r2SCAN+rVV10 run on hexagonal NbTaC2 [P-6m2], P = 3 GPa (remark: doubtful) finished: density of states at the Fermi level = 0.361 states/eV per atom, mean magnitude of the group velocity on the Fermi surface = 4.650 10⁵ m/s
r2SCAN+rVV10 run on InGaAl4N6 [Cm] finished: conduction-band effective mass = 0.27 m_e
PBE run on pyrochlore Ta2Pb2O7 [Fd-3m] finished: formation energy per atom = -2.27 eV atom⁻¹
MACE-MPA-0 (machine-learned potential) run on orthorhombic GePN3 [Amm2] (remark: without LO-TO splitting) finished: highest optical phonon frequency at Γ = 1001 1/cm
PBE run on triclinic GaSiGe2 [P1], ordered P1 structure with 50% unlike-atom pairs (remark: doubtful: it includes the strain energy of another functional's geometry) finished: formation energy per atom = 0.23 eV atom⁻¹
PBEsol run on monoclinic Fe2Ni [C2/m] finished: near-Fermi-level density of states (DOS, window half-width ≈ 0.4 eV) = 1.347 states/eV per atom, maximum atom-resolved spin moment = 1.601 Bohr magnetons
PET-OMAD-S (machine-learned potential) run on trigonal Al2CdPt [P-3m1] finished: formation energy per atom = -0.41 eV atom⁻¹
PET-OMat-S (machine-learned potential) run on cubic Ag3YB [Pm-3m], fixed YRh3B cell finished: bulk modulus B = 238 GPa